Calculated properties

formula  space group  case  theory  remark  result
intermetallic Co<sub>3</sub>Pt<sub>2</sub>Pd<sub>2</sub>Ni  No. 115  Al<sub>Co</sub> (site 3 of 3), 1 in every 12 substituted  DFT (PBEsol)  -  DOS within ~0.4 eV of E<sub>F</sub> 1.216 states/eV per atom; spin polarization P close to the Fermi level -56.71 %; net spin magnetisation per cell 28.46 μ_B; largest local magnetic moment (spin contribution) 1.941 μ_B
Ca3Cu7Mg2  R-3m  -  DFT-LDA  -  DOS within ~0.4 eV of E<sub>F</sub> 0.508 states/eV per atom
HT-TiPtGe  Pnma  -  r2SCAN+SOC  -  DOS within ~0.4 eV of E<sub>F</sub> 0.413 states/eV per atom
intermetallic Ru<sub>3</sub>RhAl<sub>4</sub>  No. 123  Sn<sub>Al</sub> (next to 4 Rh and 4 Ru), 1 in every 16 substituted  TM  doubtful  DOS within ~0.4 eV of E<sub>F</sub> 0.551 states/eV per atom
intermetallic Ti<sub>3</sub>Mo<sub>2</sub>Ni  No. 123  Vac<sub>Ni</sub><sup>0</sup>, 24-site supercell  r2SCAN meta-GGA  -  DOS within ~0.4 eV of E<sub>F</sub> 1.154 states/eV per atom
intermetallic FeAl<sub>6</sub>  No. 63  Si<sub>Al</sub> (site 1 of 3), 1 in every 24 substituted  DFT-LDA  -  DOS within ~0.4 eV of E<sub>F</sub> 0.342 states/eV per atom
Ti4Ta3NbC8  P-1  neutral Ti-on-Ta antisite (site 1 of 2), 32-atom cell  HSE06 hybrid DFT  -  DOS within ~0.4 eV of E<sub>F</sub> 0.232 states/eV per atom
CaRh2GaGe  I4mm  Zn substituting for Ga, 1 in 5  r2SCAN meta-GGA  -  DOS within ~0.4 eV of E<sub>F</sub> 0.396 states/eV per atom
AuCu5Sn6  R-3  In substituting for Sn, 1 in 12  HSE06 hybrid DFT  -  DOS within ~0.4 eV of E<sub>F</sub> 0.279 states/eV per atom
intermetallic Mn<sub>3</sub>Al<sub>10</sub>  No. 194  Co<sub>Al</sub> (12-fold site), 1 in every 20 substituted  HSE06 hybrid DFT  -  DOS within ~0.4 eV of E<sub>F</sub> 0.341 states/eV per atom; spin polarization P close to the Fermi level -1.82 %; net spin magnetisation per cell 20.17 μ_B; largest local magnetic moment (spin contribution) 3.494 μ_B
Cu<sub>6</sub>GeSe<sub>8</sub>Ti  No. 119  Vac<sub>Se</sub><sup>0</sup> (next to 3 Cu and 1 Ti), 32-site supercell  HSE06 hybrid DFT  -  DOS within ~0.4 eV of E<sub>F</sub> 0.360 states/eV per atom
Ta7Se12  C2/m  -  rVV10  -  DOS within ~0.4 eV of E<sub>F</sub> 0.545 states/eV per atom; G<sub>H</sub> 30.44 GPa; modulus of elasticity (Hill average) 78.29 GPa; ν<sub>H</sub> 0.286
SSe<sub>3</sub>Y<sub>4</sub>  No. 221  Bi<sub>Y</sub> (next to 6 Se), 1 in every 16 substituted  optB88-vdW  doubtful: the average over energy may be far from the value at the Fermi level itself, and can even change the other way  DOS within ~0.4 eV of E<sub>F</sub> 0.492 states/eV per atom
Pd<sub>5</sub>HgAs (palladium mercury arsenide)  No. 123  -  DFT (PBEsol)  -  DOS within ~0.4 eV of E<sub>F</sub> 0.438 states/eV per atom
intermetallic Ta<sub>5</sub>Ru<sub>6</sub>Pt  No. 12  Vac<sub>Ru</sub><sup>0</sup> (next to 1 Pt, 5 Ru and 7 Ta), 24-site supercell  MS0  -  DOS within ~0.4 eV of E<sub>F</sub> 0.583 states/eV per atom
C<sub>3</sub>N<sub>5</sub>Ta<sub>3</sub>W<sub>5</sub>  No. 6  Vac<sub>N</sub><sup>0</sup> (site 2 of 5), 32-site supercell  TM  -  DOS within ~0.4 eV of E<sub>F</sub> 0.418 states/eV per atom
intermetallic MgYSc<sub>2</sub>Cu<sub>4</sub>  No. 166  Y<sub>Mg</sub><sup>0</sup>, 32-site supercell  HSE06 hybrid DFT  -  DOS within ~0.4 eV of E<sub>F</sub> 0.512 states/eV per atom
Ca<sub>2</sub>S (calcium sulfide)  No. 166  Vac<sub>Ca</sub><sup>0</sup> (3-fold site), 24-site supercell  r2SCAN-L  -  DOS within ~0.4 eV of E<sub>F</sub> 0.413 states/eV per atom
B2 RuV  -  Hf<sub>V</sub>, 1 in every 16 substituted  r2SCAN meta-GGA  -  DOS within ~0.4 eV of E<sub>F</sub> 1.467 states/eV per atom
HfWN (hafnium tungsten nitride)  No. 156  -  rev-vdW-DF2  -  DOS within ~0.4 eV of E<sub>F</sub> 0.370 states/eV per atom
HfZr<sub>3</sub>TiN<sub>5</sub> (hafnium zirconium titanium nitride)  No. 107  O<sub>N</sub> (next to 4 Hf and 2 Zr), 1 in every 25 substituted  r2SCAN meta-GGA  -  DOS within ~0.4 eV of E<sub>F</sub> 0.363 states/eV per atom
intermetallic TaNbIn  No. 107  Ga<sub>In</sub>, 1 in every 9 substituted  DFT (PBEsol)  -  DOS within ~0.4 eV of E<sub>F</sub> 0.826 states/eV per atom
Zr<sub>4</sub>GaSnN<sub>2</sub> (zirconium gallium tin nitride)  No. 187  Zr<sub>i</sub><sup>0</sup>, 32-site supercell  HSE06 hybrid DFT  -  DOS within ~0.4 eV of E<sub>F</sub> 0.381 states/eV per atom
SrYPt<sub>2</sub>P<sub>2</sub> (strontium yttrium platinum phosphide)  No. 164  Pt<sub>Y</sub><sup>0</sup>, 24-site supercell  HSE06 hybrid DFT  -  DOS within ~0.4 eV of E<sub>F</sub> 0.262 states/eV per atom